DFT results

When the reaction Ru(Me-amd)2(CO)2* → Ru(Me-amd)(CO)2* + Me-amd* on Ru(0001) (Me-amd: N,N'-dimethylacetamidinate) is calculated with r2SCAN+rVV10//rev-vdW-DF2 (remark: this method puts whole depositions too far uphill), the ΔE_rxn (species adsorbed separately) is -1.83 eV.
When the reaction CH₃C(O)O* + O* → CH₂C(O)O* + OH* on the Mo(321) surface is calculated with rev-vdW-DF2 (remark: not checked against measurements), the ΔE_rxn (species adsorbed separately) is 0.47 eV.
When the reaction C6H6* → cyclo[CCHCHCHCHCH]* + H* on Si-terminated tetragonal MoSi2(112) precovered with 16.9 Si per nm² (1.24 nm² of surface per periodic cell) is calculated with RPBE//rev-vdW-DF2 (remark: not checked against measurements; the surface itself rearranges; the layer rearranges into a lower form than its reference; the layer has a lower arrangement that the search missed), the ΔE_rxn (species adsorbed separately) is -0.95 eV.
When the reaction HfCp(NMe2)3 → C11H22HfN3* + H* (by C-H scission; HfCp(NMe2)3 = (cyclopentadienyl)tris(dimethylamido)hafnium) at a full inhibitor layer of pivalic acid (bound by tBuCOOH → C5H9O2* + ½ H2; 3.4 per nm²), less one molecule per cell, on Cu (111), bare (cell footprint 1.48 nm²) is calculated with optB88-vdW//r2SCAN+rVV10 (remark: not checked against measurements; the inhibitors move aside, over an unknown barrier), the reaction energy with the products still adsorbed, referenced to the separated reactants is -0.33 eV.